First-principles data

| formula | symmetry | method | result |
|---|---|---|---|
| CsTa13GaBi4 | #47 | r2SCAN | cell volume per atom 24 Å^3/atom |
| Zr(BH4)2F2 | Fmm2 | HSE06 | theoretical band-gap energy 6.0 eV |